According to LDA, VNbC2 (P-6m2) (at 5 GPa) has a magnetization M of 0.00 μB per atom.